Calculated properties

| Formula | Case | Functional | Remark | Energy of the transition state less that on the clean surface, both relative to the gas [eV] |
|---|---|---|---|---|
| *HCHO → *CH₂ + *O on Mo(110) predosed with fluorine to 10.7 atoms nm⁻² | 1.12 nm² cell | r²SCAN+rVV10//rev-vdW-DF2 | the same calculation in rev-vdW-DF2 missed its lab check on clean surfaces' barriers; the layer has a lower arrangement that the search missed; the layer rearranges into a higher form than its reference, and a lower one may exist | 0.45 |
| the reaction Rh(CH2CHCHCH2)(Cp)* + H* → Rh(CH2CHCHCH2)* + CpH* on Rh(111) precovered with 12.7 H per nm² | 1.57 nm² cell | RPBE//rev-vdW-DF2 | the clean surface's value is doubtful; the barrier may be too low, as DFT didn't follow the whole path; the clean surface's cell may differ in width | 0.31 |